First-principles data

At the r2SCAN meta-GGA level, CoHBO3 [Cc] shows a volume of 8.7 Å³/atom.
According to HSE06 hybrid DFT, CsAgS [P213] has a theoretical least direct gap of 2.27 eV.
At the r2SCAN meta-GGA level, CuNi2O4 [P-1] shows a density of 5.77 g/cm³, a cohesive energy of 4.47 eV/atom and a states at Fermi level of 0.139 per eV per atom.
At the DFT (PBE) level, Sc4NiSi5 [Pmmn] shows a volume of 16.9 Å³/atom.
According to r2SCAN meta-GGA, VCr4Al2C3 [R-3m] has a largest atomic moment of 1.57 μB, a magnetisation of 0.55 T, a size of the spin polarisation at Fermi level of 39 % and a lead of parallel spins over the best other order of 0.0 meV per magnetic atom.
According to DFT (PBE), KCuPtS3 [Cmcm] has a theoretical band gap of 0.00 eV.
According to DFT (PBE), Cs2MnCl6 [Fm-3m] has a density of 3.05 g/cm³, an energy above competing phases of -95 meV/atom and a cohesive energy of 3.06 eV/atom.
According to r2SCAN meta-GGA, Si4As2S11 [Amm2] has a volume of 29.8 Å³/atom.
At the r2SCAN+rVV10 level, U2CSe2 [Pnma] shows a density of 10.46 g/cm³, an energy above competing phases of 182 meV/atom, a cohesive energy of 6.07 eV/atom and a states at Fermi level of 0.52 per eV per atom.
At the HSE06 hybrid DFT level, ordered Ba0.5Ca0.5TiN2 [P4mm] shows a theoretical least direct gap of 1.98 eV, a density of 4.66 g/cm³ and an energy above competing phases of 46 meV/atom.
At the the RPA on formation and cohesion (on PBEsol's orbitals) level, Na2LiBi [P63/mmc] shows a cohesive energy by the RPA of 2.04 eV per atom and a formation energy by the RPA of -0.54 eV per atom.
At the r2SCAN meta-GGA level, FePd5H [P3] shows a density of 10.68 g/cm³, a cohesive energy of 4.01 eV/atom and a states at Fermi level of 0.40 per eV per atom.